Simulation summary

r2SCAN+rVV10 predicts that the etch step (*O)3GeF + HF(g) → (*O)2GeF2 + *OH (HF breaking the Ge-O back bond; Ge in place of the reacting Si atom) on α-cristobalite SiO2 cut along the (101) plane and hydroxylated to 4.9 Q³ Si–OH groups per nm² (1.63 nm² surface cell) has a final-state length of the newly formed Ge–F bond of 1.71 Å and a final-state length of the newly formed O–H bond of 0.97 Å.